LAK gives Ba3Mn2O7 (Imm2) a magnetization M of 0.50 Bohr magnetons per atom. LDA gives Cl12NiTa2 (P-1, triclinic) (-1.2% uniaxial strain along [100]) a magnetization M of 0.13 Bohr magnetons per atom. HSE06 predicts that CaO4Ru (I41/amd, tetragonal) (-3% biaxial strain in the (001) plane) has a magnetization M of 0.00 Bohr magnetons per atom. r2SCAN+rVV10 predicts that Ag2CoNi (P-6m2, hexagonal) has a magnetization M of 0.58 Bohr magnetons per atom. r²SCAN predicts that CoGeNi3Pb (P3m1, trigonal) has a magnetization M of 0.17 Bohr magnetons per atom. PBEsol+SOC gives Al4MnNi2Ru (P4/mmm, tetragonal) a magnetization M of 0.27 Bohr magnetons per atom. AM05 gives C2Cr3Ga (P63/mmc, hexagonal) a magnetization M of 0.44 Bohr magnetons per atom. r²SCAN gives TiRhCoGe (R3m) (-0.8% biaxial strain in the (0001) plane) a magnetization M of 0.00 Bohr magnetons per atom. LDA predicts that Na2FeGeS4 (C2) (spins up-up-down) has a magnetization M of 0.16 Bohr magnetons per atom. rMGGAC predicts that Cl3KMn (Pm-3m, cubic) has a magnetization M of 0.00 Bohr magnetons per atom. HSE06 gives F6OsPb (R-3m, rhombohedral) a magnetization M of 0.25 Bohr magnetons per atom. PBEsol gives Co3Y4Zn (Pmm2, orthorhombic) (+1% biaxial strain in the (010) plane, other dimensions held) a magnetization M of 0.15 Bohr magnetons per atom. PBEsol predicts that NpSi (P21/m, monoclinic) (+3% biaxial strain in the (100) plane) has a magnetization M of 0.00 Bohr magnetons per atom. optPBE-vdW predicts that CoOs3V4 (P4/mmm, tetragonal) has a magnetization M of 0.20 Bohr magnetons per atom. LDA gives NaFeHfTe4 (Cm) a magnetization M of 0.18 Bohr magnetons per atom. r²SCAN predicts that Ga2Mn3Ni3 (Pmmm, orthorhombic) (on the lattice of Ni3Zn3Ga2) has a magnetization M of 1.56 Bohr magnetons per atom. PBEsol gives Co5Ga6Mn (Cmmm, orthorhombic) a magnetization M of 0.06 Bohr magnetons per atom. LDA+U gives AgB2Br8Ni (P-3m1, trigonal) a magnetization M of 0.09 Bohr magnetons per atom. PBEsol+U predicts that LaMnO6Sb (P312, trigonal) has a magnetization M of 0.33 Bohr magnetons per atom. PBEsol predicts that Co2FeRuY4 (Pm, monoclinic) (+0.75% biaxial strain in the (010) plane) has a magnetization M of 0.25 Bohr magnetons per atom. PBE+U predicts that CoCrO4Ru (Imma, orthorhombic) has a magnetization M of 0.06 Bohr magnetons per atom. rev-vdW-DF2 gives HfZrV2S4Se4 (C2/m) a magnetization M of 0.18 Bohr magnetons per atom. TM gives FeMnSe2 (P-4m2, tetragonal) (+1.5% uniaxial strain along [001]) a magnetization M of 0.92 Bohr magnetons per atom. MS-PBEl predicts that Fe11Si5 (Pm-3m, cubic) has a magnetization M of 0.75 Bohr magnetons per atom.